Simulation summary

Within HSE06 on r2SCAN geometries, In-substituted ZnTe (F-43m, Zn-site dopant fraction 6.25%, dopant concentration 1.1×10²¹ cm⁻³) (non-SOC calculation, ordered array of charge-neutral dopants, undoped r2SCAN+rVV10 cell parameters) (remark: not checked against measurements; its carriers are neither clearly free nor bound) is found to have a mean energy of the minority-spin In s level in the conduction band (above the valence band edge) of 2.54 eV, a bottom of the minority-spin In s level in the conduction band (above the valence band edge) of 2.41 eV, a top of the minority-spin In s level in the conduction band (above the valence band edge) of 2.59 eV, a filling of the minority-spin In s level in the conduction band of 0.0 % and a share on In of the minority-spin In s level in the conduction band of 35 %. Within DFT (r2SCAN), cubic ZnS:In (F-43m) with In_Zn on 1.56% of Zn sites, 4.0×10²⁰ cm⁻³ (periodic dopants in charge state q = 0, undoped lattice parameters from r2SCAN, w/o SOC) (remark: not checked against measurements; its carriers are neither clearly free nor bound) is found to have a mean energy of the minority-spin In s level in the conduction band (above the valence band edge) of 3.06 eV, a bottom of the minority-spin In s level in the conduction band (above the valence band edge) of 2.95 eV, a top of the minority-spin In s level in the conduction band (above the valence band edge) of 3.13 eV, a filling of the minority-spin In s level in the conduction band of 0.0 % and a share on In of the minority-spin In s level in the conduction band of 40 %.